Simulation summary

[PBEsol] Q³ α-cristobalite SiO2(101) surface (4.9 SiOH nm⁻²), band of the O-H stretch of weakly hydrogen-bonded OH bonded to Si (one mode per cell) at the reacting site after the step Hf-O-H* + SiMe3(NMe2) → Hf-O-SiMe3* + HNMe2 (earlier: HfCl4 binds at O-H and loses Cl as HCl, then H2O replaces the grafted group's Cl with OH, releasing HCl (three times)), slab model with a cell area of 1.6 nm² (remark: not checked against measurements; another conformer than in r2SCAN+rVV10; a dipole slope is far from the other methods'; the product may have lower forms; rough, from few k-points): infrared band strength per cell, summed over the two in-plane axes = 490 km/mol
[PBEsol] otherwise H-passivated Si(001)-(2×1) surface, band of the antisymmetric deformation of GeH3 bonded to Si (mixed with the antisymmetric deformation of GeH3 bonded to Ge; 2 modes per cell) at the reacting site after the step Ge2H6(g) → GeH3* + GeH3* (at the two atoms of one dimer (bare Si and bare Ge)), slab model with a cell area of 2.4 nm² (remark: the product may have lower forms): intensity-weighted band center in the harmonic approximation = 843 cm^-1
[r2SCAN ΔSCF on r2SCAN+rVV10 geometries] α-Al2O3 with a hydroxylated (0001) facet carrying terminal OH at 5.1 nm⁻² and bridged OH at 5.1 nm⁻², surface O atom (bonded to 2 H and Al; donating an H bond to O; 0.3 Å below the adsorbate-free surface's top heavy atom) beside reacted SiMe3Cl (split into C3H9Si (on O) and Cl (on Al)), surface concentration Γ = 0.73 nm⁻² (remark: its lab check passed, but had no case like this; other products may be lower): BE(O 1s) relative to E_vac of the surface prior to adsorption (single-line experimental calibration) = 539.46 eV, ΔEB(O 1s) relative to the substrate line = 2.94 eV, initial-state component of the O 1s binding energy shift with respect to the substrate line = 1.94 eV, O 1s XPS shift due to final-state effects, measured from the substrate's own peak = 1.00 eV
[PBE0-D3(BJ)//ωB97X-D3(BJ)] product adduct of the vapor-phase abstraction step GaF3 + GeH3 → GaF2 + GeH3F, doublet state (remark: not checked against measurements): 298 K enthalpy referenced to the isolated reactants = -77.7 kJ/mol
[rev-vdW-DF2] step in which adsorbed CH3N(C)CH2C(CH3)O and adsorbed O react to give adsorbed CH3N(C)CH2C(CH2)O and adsorbed OH on Ni(111) (remark: the barrier may be too low, as DFT didn't follow the whole path): r(C···H) of the scissile bond in the transition structure = 1.48 Å, length of the forming H-O bond in the transition state = 1.16 Å, imaginary frequency of the transition state (magnitude, rigid slab) = 909 cm^-1, q_ads(TS), net Bader charge = -1.22 e, ZPE difference between transition state and initial state = -0.12 eV
[HSE06 on r2SCAN geometries] GaAs (gallium arsenide) in F-43m, sheared along [1-10] on (111), cell otherwise free to relax (remark: the same calculation in r2SCAN missed its lab check; a rough estimate, from a coarse k-mesh): estimated ideal shear strength (ISS) at the peak strain from r2SCAN = 7.62 GPa
[CCSD(T)//ωB97X-D3(BJ)] gas-phase proton-transfer reaction IrCl3 + H2O2 → Ir(OOH)Cl2 + HCl (remark: the same calculation in ωB97M-V missed its lab check on activation energies; the saddle lies below the separated products; strong spin-orbit coupling is left out; its basis overbinds saddles with such heavy atoms, so the barrier is probably too low): activation enthalpy at 298 K relative to the separated reactants on the triplet surface = -15.0 kJ/mol
[ωB97M-V/SMD//B3LYP-D4] the first transition state in the aqueous cleavage of the Si-O bond of Si(OH)2-O in the ring Si(OH)2O(SiH2O)4 (a cluster model of SiO2) by HF with H3PO4, 3 further explicit waters, etchant at 1 mol/L, its parts already together, associative path; at this point: Si-F forms and H transfer: Si(central)–O(leaving) Wiberg index = 0.68, intrinsic atomic orbital (IAO) charge on the Si center = 1.91 e, IAO charge on the leaving O = -1.00 e, WBI of the forming Si–F bond = 0.25
[G0W0@ωB97X-D3(BJ)//ωB97X-D3(BJ)] gaseous MoFCl5, name: pentachlorofluoromolybdenum (remark: not checked against measurements): ionisation energy of occupied level 1, counted from the highest, degenerate levels grouped = 11.2 eV, ionisation energy of occupied level 2, counted from the highest, degenerate levels grouped = 11.5 eV, ionisation energy of occupied level 3, counted from the highest, degenerate levels grouped = 11.9 eV, ionisation energy of occupied level 4, counted from the highest, degenerate levels grouped = 12.3 eV, ionisation energy of occupied level 5, counted from the highest, degenerate levels grouped = 12.8 eV, ionisation energy of occupied level 6, counted from the highest, degenerate levels grouped = 13.8 eV
[rev-vdW-DF2//r2SCAN+rVV10] 4H-SiC(0001):H (1 ML H on the top Si layer) after substitution of 6.1 H nm⁻² by I, reaction H(surface) + 1/2 I2(g) → I(surface) + 1/2 H2(g), in-plane supercell area: 0.98 nm2 (remark: r2SCAN+rVV10 missed its lab check on metals; on the hexagonally stacked one of this polytype's two terraces): cumulative average reaction energy up to this coverage, starting from zero = -0.44 eV
[rev-vdW-DF2] reaction O2* → 2 O* on Ru(10-15) precovered with 2.2 tmm per nm², 1.35 nm² cell, tmm: trimethylenemethane (remark: this method missed its lab check on clean surfaces' barriers; the layer rearranges into a lower form than its reference; counts from the reactant's rearranged layer; the search may have missed a lower arrangement of the layer; no saddle was found on the path): peak energy of the proposed pathway relative to the adsorbed products at infinite separation = 3.58 eV
[PBEsol ΔSCF on r2SCAN geometries] amorphous HfO2 and amorphous SiO2 between TiN(001) electrodes with 1.7 more O per nm², O atom (bonded to 3 Hf at 2.07 to 2.45 Å and 1 Ti at 2.10 Å; 3.3 Å from the defect's centre; 2.0 Å into the amorphous HfO2 from the electrode's outer plane) at interstitial H (4.0 Å into the amorphous HfO2 from the electrode's outer plane) in a stack (remark: atoms' shifts narrowly missed their lab check; one small model of the interface; the stack has a lower, rebuilt form; includes a wider rearrangement of the stack; the oxide's binding energies are probably too high): O 1s BE (vs. EF, calibrated to one measured line) = 531.07 eV
[r2SCAN] amorphous InGaZnO4 quenched at 3 K/ps, In atom (neighbours O at 2.09, 2.12, 2.14, 2.19, 2.21 and 2.47 Å; nearest metal Zn at 2.80 Å), quenched structure 6, no defects (remark: not checked against measurements; a learned potential made the glass): In 1s binding energy shift without final-state effects, relative to the In average in the defect-free film = -0.28 eV
[LAK on r2SCAN geometries] amorphous In-Ga-O with In:Ga = 3:1, In atom (bonded to 5 O and 1 H; to 6 O without the defect; 2.12 Å from the defect) at an O vacancy holding one H (charge +1; as H on metal; the missing O was bonded to 4 In; nearest metals In at 2.2 Å, In at 2.3 Å, In at 2.3 Å, In at 2.4 Å and In at 3.6 Å) (remark: such values missed their lab check, which had only other elements; a learned potential made the glass; the sign means little, as η is near 1): ¹¹⁵In NQCC (C_Q) = -244 MHz
[CCSD(T) with a fixed core hole on r2SCAN+rVV10 geometries] gaseous tetrafluoroethylene (C2F4), F atom (bonded to C; one of 4 alike), single molecule in vacuum: F 1s binding energy minus that of F bonded to H in gaseous HF = 0.69 eV
[optB88-vdW on rev-vdW-DF2 geometries] bare GaN(10-10), ordered monolayer of the phosphonic acid C11H26NO3P (R-PO(OH)2 → RPO3H* + H*, R = 11-aminoundecyl, H* on a surface anion), 2.43 molecules per nm², 2 per cell (remark: not checked against measurements; protons moved, so the layer isn't quite the equation's product): per-molecule reaction energy ΔEr (from the uncoated surface and gaseous reactant, ΔEr < 0 favorable) = -6.47 eV
[r2SCAN ΔSCF] amorphous 5:1:3 indium-gallium-zinc oxide, Zn atom (neighbours O at 1.95, 1.95, 1.97 and 2.09 Å; nearest metal In at 2.85 Å; 2.23 Å from the defect) at an O vacancy (charge +2; the missing O was bonded to 2 In and 2 Zn; nearest metals In at 2.1 Å, Zn at 2.2 Å, In at 2.6 Å, Zn at 2.8 Å and In at 3.4 Å) (remark: not checked against measurements; a learned potential made the glass; without the cell's charged background, about 0.2 eV higher per unit of positive charge): Zn 2p BE shift vs. mean Zn BE of the defect-free film = 0.53 eV
[r2SCAN on HSE06 geometries] anatase titanium dioxide in I41/amd, N substituting for O adjacent to F substituting for O, charge +1, spin 1/2, about Cs symmetry, nucleus: Ti with 4 O at 1.85 to 1.93 Å, 1 N at 2.00 Å and 1 F at 2.26 Å, 2.0 Å from the atom with the most spin (remark: this charge is never the stable one; in a test radical the isotropic part was over 25% off the all-electron value): isotropic hyperfine parameter a for ⁴⁷Ti = 7.49 MHz, axial component of the ⁴⁷Ti hyperfine tensor, (A∥ − a_iso)/2 = 0.25 MHz
[r2SCAN] RuSi (ruthenium monosilicide) in Pm-3m, [111] compression with full transverse and shear relaxation: initial modulus of elasticity = 207 GPa
[r2SCAN+rVV10] monoclinic (P21/c) ZrO2 with V on 6.25% of the cation sites and N on 3.12% of the anion sites, stress-free, one quasi-random Zr30V2O62N2 cell: average AIM (Bader) charge of V = 2.16 e, average AIM (Bader) charge of Zr = 2.68 e, average AIM (Bader) charge of O = -1.33 e, average AIM (Bader) charge of N = -1.12 e
[r2SCAN] La on Zr's site in amorphous Zr41Si11N48, mean over sites (remark: not checked against measurements; a learned potential made the glass; sites were chosen for an easy hop of the host's atom): vacancy exchange barrier with a neighboring Zr vacancy = 1.28 eV
[r2SCAN+rVV10] a-SiO2 (1 OH per 6 Si, Si36O75H6 supercell), reaction Si-O + HBr → Si-Br + H-O of one molecule with one Si-O bond, a single 1.61 Å bond, picked for its low product energy, between the attacked Si (bound to 4 O) and the leaving O (bound to 2 Si, bond angle 141°) (remark: the glass is a bond-switching model; rough, as the saddle's unstable mode wasn't resolved): change in zero-point energy from the isolated gas molecule and empty glass to the transition state = 0.08 eV
[ωB97M-V/SMD//B3LYP-D4] cleavage of the Si–Cl bond in the Si(SiH3)3–Cl cluster model of halogen-etched silicon by OH⁻ in aqueous solution, 2 extra explicit H2O, [etchant] = 1 M, direct route, no adduct (remark: this method missed its lab check; the change with temperature is unreliable; rough, as its top isn't a saddle): Gibbs free energy barrier at 80 °C (largest rise from the reactants or any preceding minimum) = 41.9 kJ/mol, common logarithm of the transition-state theory (TST) rate per bond per second in 1 molar etchant at 80 °C = 6.7
[r2SCAN] zircon-type hafnium silicate, Si on the Hf site adjacent to B substituting for Si, charge -2, Cs symmetry, local vibrational mode: the 2nd highest of 3, mostly of atoms other than the defect's B, in a phonon gap: fractional contribution to the mode's kinetic energy from the larger contributor of 2 oxygen atoms 1.55 Å from the defect's boron = 0.41, fraction of the mode's kinetic energy on an O atom 1.55 Å from the defect's B (smaller fraction of 2 such atoms) = 0.41, mode kinetic energy fraction on the defect B = 0.05, mode KE fraction on one nearby Si = 0.04